Simulation summary

[SevenNet-l3i5 (machine-learned potential)] Pb2SnTiO6 (#123): isotropic shear modulus μ (Hill approximation) = 78.85 GPa, Hill-averaged Young's modulus = 201.9 GPa, elastic constant C11 = 261.6 GPa, elastic constant C12 = 93.13 GPa, elastic constant C13 = 98.62 GPa, elastic constant C33 = 274.6 GPa
[PET-OMat-S (machine-learned potential)] ordered Sn0.125Si0.875 (#115), on the lattice of GeSi7: isotropic shear modulus μ (Hill approximation) = 49.22 GPa, Hill-averaged Young's modulus = 126.8 GPa, elastic constant C11 = 174.1 GPa, elastic constant C12 = 49.94 GPa, elastic constant C13 = 75.80 GPa, elastic constant C33 = 144.9 GPa